Computed values

Compound; System; Theory; Remark; Result
a-InGaZnO (In:Ga:Zn = 5:1:6); "Zn atom (bonded to 5 O; to 4 O without the defect; 2.73 Å from the defect) at an O vacancy holding two H (charge +2; as one H on metal and a hydroxyl; the missing O was bonded to 1 In and 2 Zn; nearest metals Zn at 1.9 Å, Zn at 2.0 Å, In at 2.2 Å, Zn at 2.7 Å and Zn at 3.1 Å)"; r2SCAN; "such values missed their lab check; a learned potential made the glass"; "⁶⁷Zn NMR quadrupolar coupling parameter C_Q 15.4 MHz; electric field gradient asymmetry parameter 0.23"
In-Zn-O in the amorphous phase (In:Zn at. ratio 1:5); "Zn atom (bonded to 4 O; 2.61 Å from the defect) at interstitial H (charge -1; as H on metal; nearest metals Zn at 1.6 Å, Zn at 1.6 Å, Zn at 2.6 Å, Zn at 2.7 Å and Zn at 2.9 Å)"; r2SCAN; "such values missed their lab check; a learned potential made the glass; the structure isn't a minimum in HSE06; usually not the lowest form at this charge; includes a lasting rearrangement of the glass"; "⁶⁷Zn NMR quadrupolar coupling parameter C_Q 19.4 MHz; electric field gradient asymmetry parameter 0.49"
a-InGaZnO (In:Ga:Zn = 2:1:3); "Zn atom (bonded to 4 O; 3.89 Å from the defect) at an O vacancy (charge 0; the missing O was bonded to 1 In, 1 Ga and 2 Zn; nearest metals Zn at 1.6 Å, Zn at 1.6 Å, In at 2.0 Å, Ga at 2.3 Å and Zn at 3.3 Å)"; HSE06 on r2SCAN geometries; "such values missed their lab check; a learned potential made the glass"; ⁶⁷Zn NMR quadrupolar coupling parameter C_Q 16.3 MHz
In-Zn-O in the amorphous phase (In:Zn at. ratio 1:1); "Zn atom (bonded to 4 O; 3.45 Å from the defect) at an O vacancy holding one H (charge +1; as H on metal; the missing O was bonded to 1 In and 2 Zn; nearest metals Zn at 1.7 Å, Zn at 1.9 Å, In at 2.2 Å, Zn at 3.3 Å and Zn at 3.5 Å)"; r2SCAN; "such values missed their lab check; a learned potential made the glass"; "⁶⁷Zn NMR quadrupolar coupling parameter C_Q 26.0 MHz; electric field gradient asymmetry parameter 0.71"
In-Zn-O in the amorphous phase (In:Zn at. ratio 1:3); "Zn atom (neighbours O at 1.91, 1.99 and 2.07 Å; H at 1.62 Å; nearest metal Zn at 2.74 Å; 1.62 Å from the defect) at interstitial H (charge -1; as H on metal; nearest metals Zn at 1.6 Å, Zn at 1.7 Å, Zn at 2.0 Å, Zn at 2.6 Å and Zn at 3.4 Å)"; r2SCAN; "such values missed their lab check; a learned potential made the glass; usually not the lowest form at this charge; the sign means little, as η is near 1"; "⁶⁷Zn NMR quadrupolar coupling parameter C_Q -19.2 MHz; electric field gradient asymmetry parameter 0.97"
Ga-Zn-O in the amorphous phase (Ga:Zn at. ratio 1:1); "Zn atom (bonded to 5 O; 3.32 Å from the defect) at interstitial H (charge -1; as a hydroxyl; nearest metals Zn at 2.5 Å, Zn at 2.6 Å, Zn at 3.0 Å, Ga at 3.0 Å and Zn at 3.2 Å)"; r2SCAN; "such values missed their lab check; a learned potential made the glass; metals trap two of the electrons"; "⁶⁷Zn NMR quadrupolar coupling parameter C_Q 11.7 MHz; electric field gradient asymmetry parameter 0.63"
In-Zn-O in the amorphous phase (In:Zn at. ratio 1:2); "Zn atom (bonded to 5 O; 3.03 Å from the defect) at an O vacancy holding two H (charge +2; as one H on metal and a hydroxyl; the missing O was bonded to 1 In and 3 Zn; nearest metals Zn at 1.9 Å, Zn at 2.0 Å, In at 2.2 Å, Zn at 2.2 Å and Zn at 2.8 Å)"; HSE06 on r2SCAN geometries; "such values missed their lab check; a learned potential made the glass"; ⁶⁷Zn NMR quadrupolar coupling parameter C_Q -10.0 MHz
a-InGaZnO (In:Ga:Zn = 2:3:1); "Zn atom (bonded to 5 O; 3.92 Å from the defect) at an O vacancy (charge +2; the missing O was bonded to 2 In and 2 Zn; nearest metals In at 1.8 Å, Zn at 2.0 Å, Zn at 2.3 Å, In at 3.0 Å and Ga at 3.3 Å)"; LAK on r2SCAN geometries; "such values missed their lab check; a learned potential made the glass"; ⁶⁷Zn NMR quadrupolar coupling parameter C_Q 20.9 MHz
Ga-Zn-O in the amorphous phase (Ga:Zn at. ratio 1:2); "Zn atom (bonded to 4 O; 3.72 Å from the defect) at an O vacancy with one H 2.8 Å away (charge -1; as H on metal; the missing O was bonded to 3 Ga; the metals nearest to the vacant site are Ga at 1.5 Å, Ga at 1.6 Å, Ga at 2.5 Å, Zn at 3.3 Å and Zn at 3.7 Å)"; LAK on r2SCAN geometries; "such values missed their lab check; a learned potential made the glass; metals trap two of the electrons, and in HSE06 such forms are almost never as stable as charge +1"; ⁶⁷Zn NMR quadrupolar coupling parameter C_Q 21.3 MHz
a-InGaZnO (In:Ga:Zn = 2:1:2); "Zn atom (bonded to 4 O; 2.43 Å from the defect) at interstitial H (charge -1; as a hydroxyl; nearest metals Zn at 2.4 Å, Zn at 2.5 Å, In at 2.7 Å, In at 2.9 Å and In at 3.0 Å)"; HSE06 on r2SCAN geometries; "such values missed their lab check; a learned potential made the glass; it may ionize in a larger cell; metals trap two of the electrons, and in HSE06 such forms are almost never as stable as charge +1; includes a lasting rearrangement of the glass"; ⁶⁷Zn NMR quadrupolar coupling parameter C_Q 18.4 MHz
amorphous In-Zn oxide (In:Zn = 2:1); Zn atom (bonded to 5 O at 1.93 to 2.34 Å), defect-free, quenched sample 6; r2SCAN; "such values missed their lab check; a learned potential made the glass"; "⁶⁷Zn NMR quadrupolar coupling parameter C_Q -19.9 MHz; electric field gradient asymmetry parameter 0.77"
amorphous In-Ga-Zn oxide (In:Ga:Zn = 4:2:3); "Zn atom (neighbours O at 1.94, 1.94 and 2.06 Å; H at 1.58 Å; nearest metal Zn at 2.87 Å; 1.58 Å from the defect) at interstitial H (charge -1; as H on metal; nearest metals Zn at 1.6 Å, In at 2.0 Å, Zn at 2.7 Å, Zn at 2.8 Å and Zn at 3.1 Å)"; r2SCAN; "such values missed their lab check; a learned potential made the glass; usually not the lowest form at this charge; includes a lasting rearrangement of the glass; the sign means little, as η is near 1"; "⁶⁷Zn NMR quadrupolar coupling parameter C_Q -15.4 MHz; electric field gradient asymmetry parameter 0.96"
amorphous InGaZnO4 cooled from the melt at 3 K/ps; "Zn atom (bonded to 5 O; 3.15 Å from the defect) at interstitial H (charge +1; as a hydroxyl; nearest metals Ga at 2.5 Å, In at 2.7 Å, Ga at 2.9 Å, In at 3.1 Å and Zn at 3.1 Å)"; HSE06 on r2SCAN geometries; "such values missed their lab check; a learned potential made the glass"; ⁶⁷Zn NMR quadrupolar coupling parameter C_Q -14.2 MHz
Ga-Zn-O in the amorphous phase (Ga:Zn at. ratio 1:5); "Zn atom (bonded to 4 O; 3.40 Å from the defect) at an O vacancy (charge 0; the missing O was bonded to 2 Ga and 1 Zn; nearest metals Ga at 1.6 Å, Ga at 1.8 Å, Zn at 2.5 Å, Zn at 3.0 Å and Zn at 3.4 Å)"; HSE06 on r2SCAN geometries; "such values missed their lab check; a learned potential made the glass"; ⁶⁷Zn NMR quadrupolar coupling parameter C_Q 26.3 MHz
a-InGaZnO (In:Ga:Zn = 1:4:1); "Zn atom (neighbours O at 1.96, 2.04, 2.04, 2.07 and 2.25 Å; nearest metal Ga at 3.03 Å; 3.2 Å from the defect) at an O vacancy (charge +2; the missing O was bonded to 1 In, 2 Ga and 1 Zn; nearest metals In at 2.4 Å, Ga at 2.5 Å, Zn at 2.7 Å, Ga at 2.8 Å and Zn at 3.2 Å)"; HSE06 on r2SCAN geometries; "such values missed their lab check; a learned potential made the glass; includes a lasting rearrangement of the glass"; "⁶⁷Zn NMR quadrupolar coupling parameter C_Q -11.2 MHz; electric field gradient asymmetry parameter 0.45"
a-InGaZnO (In:Ga:Zn = 1:1:2); "Zn atom (bonded to 4 O; 3.31 Å from the defect) at an O vacancy (charge 0; the missing O was bonded to 1 In and 2 Zn; nearest metals Zn at 1.6 Å, Zn at 1.6 Å, In at 2.1 Å, Zn at 2.8 Å and In at 3.0 Å)"; r2SCAN; "such values missed their lab check; a learned potential made the glass"; "⁶⁷Zn NMR quadrupolar coupling parameter C_Q -25.4 MHz; electric field gradient asymmetry parameter 0.33"